Simulation summary

transition-state theory on HSE06-D3(BJ)//r2SCAN+rVV10 (no better than guessing on published processes) predicts that the initial uptake of HfCl4 after the inhibitor butylphosphonic acid (100 Pa; a full layer wherever it stays) on native copper oxide, modeled as Cu$_2$O(100) with 5.6 bridging OH groups per nm², versus amorphous SiO$_2$ with 4.1 OH groups per nm² (precursor at 10 Pa) (remark: r2SCAN+rVV10 missed its lab check on sticking probabilities; first steps on ideal surfaces, not a film's selectivity; one patch of a glass that a learned potential made; the slab has a lower form; this approach missed its lab check on selectivity; uptake on SiO2 may be too high; uptake on oxidised Cu may be too low) has a log10(rate on oxidised Cu / rate on SiO$_2$) at 150 °C of -53.0, a log10(rate on oxidised Cu / rate on SiO$_2$) at 250 °C of -43.6 and a log10(rate on oxidised Cu / rate on SiO$_2$) at 350 °C of -37.2.